compound & space group & functional & remark & formation energy [eV/atom] \\
\hline
ZnHg$_{2}$MgS$_{4}$ & R3m & SevenNet-l3i5 (machine-learned potential) & - & -0.59 \\
AlYSi & I4$_{1}$md & DFT-r2SCAN & - & -0.68 \\
Al$_{2}$CuCoRu$_{2}$ & P4/mmm & DFT-HSE06 & doubtful: it includes the strain energy of another functional's geometry & -0.19 \\
ZnMgTe$_{2}$ & Pm & DFT-PBEsol & - & -0.59 \\